LDA + Landauer transport run on Ru at the grain boundary of a Σ5 (001) twist bicrystal of fcc Cu, substituting for Cu, 1.56 solute atoms per nm² (remark: the same calculation in r2SCAN missed its lab check on pure metals' clean boundaries; what a magnetic solute adds depends strongly on the functional; the functionals differ on the solute's moment; may not be converged; its magnetic state is unsure) finished: RA_↑ = 0.685 fΩ m², specific resistance for spin-down electrons = 0.686 fΩ m²
PBEsol + Landauer transport run on Σ75 (7-51)[11-2] symmetric tilt grain boundary in CsCl-type RuAl (remark: the same calculation in r2SCAN missed its lab check on pure metals' clean boundaries; its magnetic state is unsure) finished: RA_↑ = 2.00 fΩ m², specific resistance for spin-down electrons = 2.00 fΩ m²